Computed values

Within DFT-PBE, the (10-10) surface of FeSi in P63/mmc (4.8 Å film) is found to have a work function φ of 4.51 eV.

A slab model of the (010) surface of TiAl2 (thickness ≈ 12 Å) was studied in DFT-r2SCAN, where its work function φ equals 4.31 eV.

Within DFT-PBE, Sc3In2N5 in C2/m (remark: doubtful: it includes the strain energy of another functional's geometry) is found to have a formation energy of -0.97 eV atom⁻¹.

Within PBE0@PBE, a slab model of the (001) surface of zirconium orthogermanate (thickness ≈ 10 Å) is found to have a computed bandgap energy of 6.62 eV.